Calculated properties

HSEsol predicts that triclinic MgCdCoAs2O8 in P1 (remark: doubtful: it includes the strain energy of another functional's geometry) has an energy of mixing ΔE_mix (reference states: Mg2CoAs2O8 and Cd2CoAs2O8, both in space group P-1) of -3.505 meV per atom.